columbite CdTa2O6 by HSE -> calculated E_gap 5.69 eV